First-principles data

LAK on r2SCAN geometries predicts that InSb (F-43m) with S on 3.12% of the Sb sites (4.5×10²⁰ cm⁻³) (periodic array of neutral dopants, at the undoped r2SCAN+rVV10 lattice, no spin-orbit coupling) (remark: not checked against measurements) has a conduction band edge shift ΔEc on doping (lowest split level) of -0.231 eV, a spectral weight of the lowest level of the split conduction band edge of 83 %, a ΔEC on doping, 2nd-lowest sublevel of the split edge of 0.420 eV and an unfolding weight of the second CBM sublevel in order of increasing energy of 13 %. HSE06 gives interstitial Pd in Aurivillius-phase SrBi2Ta2O9 (space group Cmc21) (remark: a lower state may be missing; less sure for a partly filled d or f shell; the host's gap is unsure; this method missed its lab check) an ε(+/2+) − Ev of 2.38 eV, an Ec − ε(+/2+) of 1.38 eV, an ε(0/+) − Ev of 2.66 eV and an Ec − ε(0/+) of 1.10 eV. PBE0-D3(BJ)//ωB97X-D3(BJ) gives the gas-phase ligand exchange TaH2(CH3)Cl2 + AlH3 → TaH3Cl2 + AlH2(CH3) (remark: not checked against measurements) a molar reaction enthalpy ΔrH at T = 298 K of -4.5 kJ/mol. optB88-vdW//rev-vdW-DF2 predicts that the reaction Cu(acac)2(g) → Cu(s) + 9/2 C(s) + 2 CO2(g) + 7/2 CH4(g) (acac: acetylacetonate) (remark: this method missed its lab check, putting depositions too far uphill) has an electronic energy of reaction of -3.44 eV, a ΔG_rxn (200 °C, each gas at 1 bar) of -6.40 eV, a ΔG_rxn (300 °C, each gas at 1 bar) of -6.96 eV and a ΔG_rxn (400 °C, each gas at 1 bar) of -7.50 eV. r2SCAN+rVV10 predicts that Ca-doped wurtzite ZnS with Ca on 4.17% of cation sites (stress-free, one quasi-random Zn46Ca2S48 cell, single domain) (remark: not checked against measurements) has a piezoelectric constant e33 of 0.34 C/m², a piezoelectric constant e31 of -0.20 C/m², a piezoelectric constant e15 of -0.15 C/m² and a substrate-clamped piezoelectric coefficient (e31,f) of -0.33 C/m². r2SCAN+rVV10//rev-vdW-DF2 predicts that CH3CH2O* dissociation to CH3CHO* + H* at the (111) surface of nickel (remark: not checked against measurements) has a ΔrE for separately adsorbed species of 0.37 eV. LC-ωPBE-D3(BJ)/SMD//B3LYP-D4 predicts that aqueous-phase scission of the silicon–oxygen bond in Si(OH)3-OSi(OH)3 (a molecular model for SiO2) by H3PO4 (1 further explicit water, etchant at 1 mol/L, associative path) (remark: this method missed its lab check; the change with temperature is unreliable) has a per-bond log10 TST rate (rate in s⁻¹) for 1 M etchant at T = 80 °C of 0.7 and a per-bond log10 TST rate (rate in s⁻¹) for 1 M etchant at T = 160 °C of 0.9. ωB97M-V/SMD//B3LYP-D4 predicts that the aqueous cleavage of the Si-Si bond of SiH2(SiH3)-SiH3 (a cluster model of silicon) by water (2 further explicit waters, in pure water, direct path with no adduct) (remark: this method missed its lab check) has a free energy of activation ΔG_act (25 °C, max. rise from reactants or any prior minimum) of 151.3 kJ/mol and a decadic logarithm of the Eyring–Polanyi rate per bond in s⁻¹ at 25 °C in neat water of -13.7. r2SCAN+rVV10//rev-vdW-DF2 gives CHCHC(ads) → CHC(ads) + CH(ads) on Ir(100) (remark: the same calculation in rev-vdW-DF2 missed its lab check) a transition-state energy relative to the adsorbed reactant of 0.97 eV. HSE06 predicts that a pair made of C replacing O and La replacing Al in sapphire (Al2O3) (charge -1, spin 1/2, about C1 symmetry, nucleus: La with 7 O at 2.15 to 3.03 Å and 1 C at 2.32 Å, part of the defect, 2.32 Å from the atom with the most spin) (remark: the isotropic part lacks core polarization) has a principal ¹³⁹La hyperfine coupling of smallest magnitude of 490 MHz, a middle eigenvalue of the ¹³⁹La hyperfine interaction tensor (ordered by absolute value) of 494 MHz and an eigenvalue of the ¹³⁹La hyperfine interaction tensor with the largest absolute value of 671 MHz. rev-vdW-DF2 predicts that SiCl4* → SiCl3* + Cl* on Br-precovered, Si-terminated Mo3Si(110) (7.4 Br/nm²) (1.35 nm² cell) (remark: the saddle has no imaginary mode on a rigid slab; the layer rearranges into a higher form than its reference, and a lower one may exist; a lower path may have been missed) has a Si-Cl separation at the saddle point for the dissociating bond of 3.42 Å, a transition-state net Bader charge of the adsorbate of -0.70 e and a ZPVE correction to the forward barrier height of -0.03 eV. HSE06 ΔSCF on r2SCAN+rVV10 geometries gives a surface Si atom (bonded to 3 N, and to C of the adsorbate; 0.5 Å above the adsorbate-free surface's top heavy atom; one of 2 alike) beside reacted AlMe3 (split into CH3Al (on N) and 2 × CH3 (on Si)) on clean (10-10) surface of β-Si3N4 (coverage 0.76 per nm²) (remark: its lab check passed, but had no case like this; other products may be lower) a binding energy Eb of the silicon 2p3/2 level with respect to the vacuum level of the surface without adsorbates (calibrated to one measured line) of 107.58 eV and a Si 2p3/2 chemical shift referenced to the substrate's own Si 2p3/2 line of 0.14 eV. HSE06 on r2SCAN geometries predicts that substitutional Ge on the Si site at the core of a vacancy-type Frank partial in cubic Si (space group Fd-3m, #227) (Burgers vector 1/3⟨111⟩, line along ⟨110⟩, fault plane (111), core structure: 5/7 ring, with every atom fourfold, one defect per 15.4 Å of line) (remark: the same calculation in r2SCAN missed its lab check) has a segregation energy to the dislocation with EF at VBM + 0.17 eV, sign chosen so that positive means attraction of 0.15 eV and a segregation energy to the dislocation with EF at VBM + 0.92 eV, sign chosen so that positive means attraction of 0.15 eV. HSE06 predicts that a pair made of Mn replacing Ga and P replacing N in wurtzite GaN (space group P63mc, #186) (charge 0, spin 2, about C3v symmetry, nucleus: Ga with 4 N at 1.94 to 2.01 Å, 4.65 Å from the atom with the most spin) (remark: the isotropic part lacks core polarization) has a gallium-69 hyperfine parameter along the principal axis of weakest coupling of 3.95 MHz, a middle principal value of A(⁶⁹Ga) by magnitude of 3.95 MHz and a largest-magnitude principal value of the ⁶⁹Ga hyperfine tensor of 4.86 MHz. r2SCAN gives a pair made of As on the Ga site and N replacing As in zincblende GaAs (charge 0, C3v symmetry, local vibrational mode: the 2nd highest of 2) (remark: may lie within the host's longitudinal optical band) a harmonic vibrational wavenumber of 294 cm-1, a harmonic mode frequency ω (64-site supercell, Brillouin zone sampled at one point) of 302 cm-1 and a harmonic vibrational frequency with the defect's ¹⁴N replaced by ¹⁵N of 292 cm-1. HSE06-D3(BJ)//r2SCAN+rVV10 gives the reaction O-H* + O-Ge(OH)3* → (O)2Ge(OH)2* + H2O (condensation; following O-H* + GeCl4 → O-GeCl3* + HCl and then O-GeCl3* + H2O → O-GeCl2(OH)* + HCl and then O-GeCl2(OH)* + H2O → O-GeCl(OH)2* + HCl and then O-GeCl(OH)2* + H2O → O-Ge(OH)3* + HCl; the grafted Ge is bonded to one O of the surface) on amorphous SiO2 with 4.1 OH per nm² (1.45 nm² cell) (remark: not checked against measurements; one patch of a glass that a learned potential made) an energy barrier of 0.68 eV. HSE06-D3(BJ)//r2SCAN+rVV10 gives the reaction O-AlMe2* + H2O → O-AlMe(OH)* + CH4 (co-reactant's ligand exchange; following O-H* + AlMe3 → O-AlMe2* + CH4; the grafted Al is bonded to two O and one OH of the surface) on hydroxylated m-HfO2(001) slab carrying 7.6 bridging OH groups per square nanometre (1.06 nm² cell) a calculated HOMO–LUMO gap of the thin slab before reaction (including surface states) of 4.78 eV, a vacuum-aligned highest occupied eigenvalue of the initial slab of -6.77 eV, a vacuum-referenced LUMO level of the slab prior to the reaction of -1.99 eV, a calculated band gap of the thin slab after the reaction step (surface states included, any gas-phase product removed) of 5.16 eV, a post-reaction HOMO level of the slab relative to E_vac (any gaseous by-product removed) of -7.19 eV and a position of the reacted slab's lowest empty electronic state relative to E_vac after release of any product gas of -2.03 eV. binary-encounter-Bethe (BEB) theory on G0W0 levels//ωB97X-D3(BJ) gives gaseous W(OMe)3 (name: trimethoxotungsten) (remark: not checked against measurements) a rate coefficient for ionization by electron impact (Maxwell–Boltzmann distribution, k_BT_e = 2 eV) of 2.4e-15 m³/s, a rate coefficient for ionization by electron impact (Maxwell–Boltzmann distribution, k_BT_e = 3 eV) of 1e-14 m³/s, a rate coefficient for ionization by electron impact (Maxwell–Boltzmann distribution, k_BT_e = 5 eV) of 4.3e-14 m³/s and a rate coefficient for ionization by electron impact (Maxwell–Boltzmann distribution, k_BT_e = 10 eV) of 1.7e-13 m³/s. G0W0@ωB97X-D3(BJ)//ωB97X-D3(BJ) predicts that gaseous W(vinyl)Cl5 (name: pentachloro(vinyl)tungsten) (remark: not checked against measurements) has a binding energy of occupied level 1 counted down from the HOMO, degenerate levels counted once of 10.4 eV, a binding energy of occupied level 2 counted down from the HOMO, degenerate levels counted once of 10.4 eV, a binding energy of occupied level 3 counted down from the HOMO, degenerate levels counted once of 11.0 eV, a binding energy of occupied level 4 counted down from the HOMO, degenerate levels counted once of 11.0 eV, a binding energy of occupied level 5 counted down from the HOMO, degenerate levels counted once of 11.6 eV and a binding energy of occupied level 6 counted down from the HOMO, degenerate levels counted once of 11.8 eV. transition-state theory on RPBE//r2SCAN+rVV10 gives the ligand transfer F* + SiHCl(CH3)2 → Cl* + SiHF(CH3)2, which hands Cl to the added Zn atom (originally bonded to 5 F) on (110) ZnF2 with one additional ZnF2 unit (1.65 nm² cell) (remark: r2SCAN+rVV10 missed its lab check on barriers) a log10 k (k in s⁻¹) at 150 °C, starting from the adsorbed state of 2.2, a log10 k (k in s⁻¹) at 250 °C, starting from the adsorbed state of 4.2 and a log10 k (k in s⁻¹) at 350 °C, starting from the adsorbed state of 5.6. PBEsol on rescaled r2SCAN geometries gives a freestanding 1.89-nm-thick (001)-oriented thin film of tetragonal Pt2Si (space group I4/mmm, #139) (13 atomic layers, both faces Si-terminated, 300 K, current along [110]) (remark: not checked against measurements) a ballistic electrical conductance per unit transverse length of 11.1 G₀/nm, a ballistic Landauer conductance per cross-sectional area G/A of 0.458 ×10¹⁵ S/m², a ballistic conductance per area normalized to the bulk value of 0.847 and an electrical conductivity normalized to the bulk value for the same constant relaxation time of 0.544. LAK on r2SCAN geometries predicts that an In atom (bonded to 6 O at 2.08 to 2.48 Å) in indium gallium oxide (amorphous, 1 In per 2 Ga) (defect-free, quenched sample 4) (remark: such values missed their lab check, which had only other elements; a learned potential made the glass) has a ¹¹⁵In quadrupolar coupling constant C_Q of 201 MHz. PBEsol on r2SCAN geometries predicts that vacancy-mediated Hf diffusion in cubic RuSi (space group Pm-3m, #221) (on Ru's site, paired with a vacancy of Ru) (remark: not checked against measurements; may not be converged with the cell's size) has an Eb(solute–vacancy), with Eb > 0 for attraction of 0.27 eV. PBEsol gives C diffusion along the Σ3 (110) twist grain boundary in bcc Mo (remark: the same calculation in r2SCAN missed its lab check) an activation enthalpy of diffusion in the [1-12] direction, including any defect formation enthalpy of 1.91 eV, an activation enthalpy of diffusion in the [1-1-1] direction, including any defect formation enthalpy of 2.11 eV, a minimum activation energy over directions, referenced to bulk diffusion of 0.57 eV and a lowest grain-boundary diffusion activation energy relative to bulk, including the segregation energy of -0.68 eV. RPBE predicts that a single Ga adatom on Au(111) (remark: the same calculation in r2SCAN+rVV10 missed its lab check on barriers) has an adatom migration barrier for hopping in the most favorable direction of 0.053 eV and an Ea (exchange mechanism, adatom with surface atom) of 0.231 eV. r2SCAN+rVV10//rev-vdW-DF2 gives the reaction Ta(CH3)2(NH)Cl2* → Ta(CH3)2NCl2* + H* on N-terminated ε-TaN(10-11) (remark: the same calculation in rev-vdW-DF2 missed its lab check; the barrier may be far too high, as the path may not begin at the reactant's lowest pose) a transition-state energy relative to the adsorbed reactant of 1.02 eV. r2SCAN+rVV10 on rev-vdW-DF2 geometries predicts that an ordered monolayer of the aminosilane C12H29NSi (O-H* + R-SiMe2(NMe2) → O-SiMe2R* + HNMe2, R = octyl) on 4H-SiC(0001), with one OH on each top Si atom (remark: this kind of calculation missed its lab check; on the hexagonally stacked one of this polytype's two terraces) has a packing density with the lowest energy per molecule among 2.04, 2.44 and 3.05 of 2.04 molecules/nm². PBE0-D4//rev-vdW-DF2 predicts that solid Pt(C10H5F7NO)2 (C10H5F7NO has SMILES [O-]C(=Cc1ccccn1)C(F)(F)C(F)(F)C(F)(F)F) (molecular crystal, space group P21/c, 2 formula units per primitive cell, hypothetical packing copied from the Pd analogue) (remark: the same calculation in rev-vdW-DF2 missed its lab check on differences between like compounds; melting and decomposition are ignored; this method overstates metal-organics' vapor pressures, on average over tenfold; a very soft mode may overstate the entropy and pressure) has a log10(p_vap/Pa) at 25 °C of -7.4, a log10(p_vap/Pa) at 175 °C of 1.2, a log10(p_vap/Pa) at 225 °C of 2.9, a log10(p_vap/Pa) at 275 °C of 4.3 and a T_sub at a vapor pressure of 1 Torr of 473 K. r2SCAN with semicore states predicts that an O atom (bonded to 2 In and 1 Ga at 1.86 to 2.18 Å) in indium gallium oxide (amorphous, 1 In per 5 Ga) (defect-free, quenched sample 5) (remark: such values missed their lab check; a learned potential made the glass) has a NQCC C_Q for ¹⁷O of 3.73 MHz. HSE06 predicts that Ge replacing Hf in ZrHfO4 (space group Pc, #7) (net spin 0 μB at charge 0 and 1 μB at charge -1) (remark: one charge is never the lowest (negative U); one vibration describes it poorly; from an extrapolated curve; such barriers missed their lab check, and real ones can be far lower) has a classical barrier for electron capture at charge state 0 (configuration-coordinate diagram) of 0.04 eV and a Marcus barrier height for electron trapping at the defect with charge 0 of 0.02 eV. LDA gives Y-doped wurtzite AlN with Y on 8.33% of cation sites ((0001) film at -2% biaxial strain, one quasi-random Al44Y4N48 cell, lowest unconstrained path found for polarization reversal in 48 formula units) (remark: not checked against measurements) a transition-state energy for polarization switching, relative to the initial polar state of 77.2 meV per formula unit. ωB97X-D3(BJ) predicts that the pre-reactive complex for the protonolysis reaction Al(CH3O)F2 + CH3OH → Al(CH3O)2F + HF in the gas phase (singlet) has a ΔS with respect to the free reactants at 298 K and 1 bar of -155.2 J/(mol K) and a Σq_Hirshfeld (atoms of reactant 1) of -0.33 e.